DD-PBE0 on HSE06 geometries run on 4H-SiC, Sc-Mg pair (Sc_Si–Mg_Si), 4H, charge state 0, S = 3/2, hexagonal and quasi-cubic Si sites, approximately Cs symmetry (remark: such values missed their lab check; the ground state is unsure; not corrected for spin contamination; values under 150 MHz may be the supercell's; D's sign means little) finished: spin-spin dipolar zero-field splitting parameter D = -231 MHz, magnitude of the zero-field splitting parameter E (spin-spin contribution only) = 75 MHz
DFT (r2SCAN) run on amorphous In-Ga oxide (In:Ga = 2:1), O atom (neighbours Ga at 1.93 Å (which has 5 O), In at 2.13 Å (5 O), In at 2.14 Å (5 O); 2.8 Å from the defect) at an O vacancy (charge 0; the missing O was bonded to 2 In and 1 Ga; nearest metals Ga at 1.7 Å, In at 1.9 Å, In at 2.4 Å, In at 3.0 Å and Ga at 3.1 Å) (remark: such values missed their lab check; a learned potential made the glass) finished: ¹⁷O QCC (C_Q) = 4.22 MHz, electric-field-gradient (EFG) asymmetry η = 0.26